DFT results

film of Im-3m Nb(100) on P63/m Si3N4(10-10), lattice match 3; r2SCAN+rVV10; minimum atom–atom distance between film and substrate: 2.08 Å; interface dipole potential: -1.55 eV